Simulation summary

orthorhombic Zr3GeP in Cmcm by PET-OMAD-S (machine-learned potential) => E_f -1.05 eV/atom
trigonal MgCeRu2P2 in P-3m1 by PET-OMat-S (machine-learned potential) => E_f -0.76 eV/atom
Rh2Pt3 in R-3m by vdW-DF (remark: doubtful: it includes the strain energy of another functional's geometry) => E_f 0.04 eV/atom
Ca2Zr2S3O3 in Fmm2 by r²SCAN => E_f -2.76 eV/atom
orthorhombic ordered GaTe0.5Se0.5 in Ima2 by TM (remark: doubtful: it includes the strain energy of another functional's geometry) => E_f -0.32 eV/atom
MgHf5 in P-62m by r²SCAN => E_f 0.07 eV/atom
SiSe3 in P21/m by r²SCAN+rVV10 => E_f -0.13 eV/atom
MgCdHg2S4 in P4mm by PET-MAD-S 1.6 (machine-learned potential) => E_f -0.63 eV/atom
monoclinic ordered In0.8Ga0.2P0.4Sb0.6 in C2 by PET-OMat-S (machine-learned potential) => E_f 0.09 eV/atom
Ni2Ir4GaAl in P4/mmm by r²SCAN-L (remark: doubtful) => E_f -0.31 eV/atom
La2NiFeSi4 in Amm2 by GGA-PBEsol => E_f -0.76 eV/atom
tetragonal TaW5Mo4 in P4/mmm by PET-OMAD-S (machine-learned potential) => E_f -0.03 eV/atom
monoclinic CuP2CrSe6 in C2 by r²SCAN+rVV10 => E_f -0.34 eV/atom
Zn2Hg2SSe3 in R3m by HSE (remark: doubtful: it includes the strain energy of another functional's geometry) => E_f -0.55 eV/atom
monoclinic WInOI4 in C2/m by rev-vdW-DF2 => E_f -0.90 eV/atom
orthorhombic MoTiSe4 in Cmmm by r²SCAN+rVV10 (remark: doubtful: it includes the strain energy of another functional's geometry) => E_f -0.70 eV/atom
monoclinic HfWSe4 in P2/m by HSE (remark: doubtful: it includes the strain energy of another functional's geometry) => E_f -0.80 eV/atom
Pb2SnBeTe4 in C2/m by GGA-PBEsol => E_f -0.18 eV/atom
Hf2SiGe3 in C2 by AM05 (remark: doubtful: it includes the strain energy of another functional's geometry) => E_f -0.56 eV/atom
monoclinic MgBi2O4 in C2/m by PBEsol+D3(BJ) (remark: doubtful: it includes the strain energy of another functional's geometry) => E_f -1.65 eV/atom
tetragonal Pd4Cu3Sn in I4/mmm by GGA-PBEsol => E_f -0.30 eV/atom
trigonal TaMo2S5Te in P3m1 by HSE06+D3(BJ) (remark: doubtful: it includes the strain energy of another functional's geometry) => E_f -0.95 eV/atom
trigonal SrPbMgH6 in P3m1 by WC => E_f -0.20 eV/atom
tetragonal Ga4P3Bi in I-42m by PET-OMAD-S (machine-learned potential) => E_f -0.23 eV/atom